Computed values

With rev-vdW-DF2, we obtain for Hf(OMe)4 adsorbed on bare Cu(111) (coverage 1.14 per nm², intact) a shortest bond from adsorbate Hf to surface Cu of 2.86 Å.